First-principles data

PBEsol+DMFT run on potassium chromium oxide KCr3O8 [P-1], neutral oxygen vacancy (site 2 of 3), 36-atom cell finished: maximum dynamically screened moment of a d shell in the paramagnetic state = 2.816 μB, largest instantaneous d-shell moment m_inst = 3.001 μB
r2SCAN+SOC run on intermetallic Y2Pt4InGa3 [P-4m2] finished: density of states N(E) averaged over approximately E_F ± 0.4 eV = 0.458 states/eV per atom
PBEsol run on manganese cobalt germanide Mn5Co6Ge [Immm] finished: E_f = -0.07 eV atom⁻¹
MACE-MPA-0 (machine-learned potential) run on intermetallic BaMg3La2 [P4/mmm], neutral oxygen interstitial defect, 24-atom cell, from the pure elements finished: energy of formation = -4.88 eV
PBEsol run on SrRh2Ga2 [P4/nmm] finished: second-order elastic constant C33 = 146.5 GPa, second-order elastic constant C44 = 35.98 GPa, Poisson's ratio (Voigt–Reuss–Hill average) = 0.353, polycrystalline longitudinal sound velocity = 4.475 km/s, aggregate shear-wave velocity V_S = 2.130 km/s, Debye temperature Θ_D from the average sound velocity = 269.1 K
PBEsol run on Cs3Te2Se2(110) surface [P-1], 8.8 Å film finished: surface formation energy = 0.08 J/m^2
r2SCAN+rVV10 run on aluminum silicide Al8Si [I4/mmm] finished: calculated band-gap energy = 0.00 eV
r²SCAN run on sodium lithium lead antimonide Na2Li2PbSb2 [R-3m], (0001)-oriented surface, 8.4 Å film finished: surface formation energy = 0.23 J/m^2
PBEsol run on intermetallic IrNi5 [C2/m], neutral nickel vacancy (site 2 of 3), 36-atom cell finished: density of states N(E) averaged over approximately E_F ± 0.4 eV = 1.595 states/eV per atom, near-E_F spin polarization = -26.90 %, net spin magnetization integrated over the cell = 18.04 μB, highest spin moment of any atom = 0.657 μB
r²SCAN run on yttrium niobium nitride YNbN2 [Pnma], (100)-oriented surface, 14.0 Å film finished: E_vac − E_F = 3.82 eV
vdW-DF run on InBi4Se7 [P-3m1], neutral Bi vacancy (site 2 of 2), 36-atom cell, from the pure elements (remark: doubtful: it includes the strain energy of another functional's geometry) finished: energy of formation = 1.60 eV
HSEsol run on magnesium nickel arsenide Mg2Ni3As [P6_3/mmc], (10-10)-oriented surface, 12.9 Å film finished: E_vac − E_F = 3.99 eV